First-principles data

| Compound | Case | Theory | Remark | Result |
|---|---|---|---|---|
| RuCl3 on Ru/Si-terminated CsCl-type RuSi(110) precovered with 14.4 Si atoms per square nanometre | slab cell with a surface area of 0.97 nm² | optB88-vdW//rev-vdW-DF2 | the same calculation in rev-vdW-DF2 missed its lab check on clean surfaces; the surface itself rearranges; the layer rearranges into a higher form than its reference, and a lower one may exist; an adsorbed state may be short-lived | E_ads (negative if bound) -5.49 eV; coverage-induced change in adsorption energy from the clean surface (positive if weaker) -1.21 eV |
| chd adsorbed on Rh(111) precovered with 1.9 (Cp) per nm² | 1.57 nm² cell, chd: 1,3-cyclohexadiene | rev-vdW-DF2 | this method missed its lab check on clean surfaces | E_ads (negative if bound) -2.15 eV |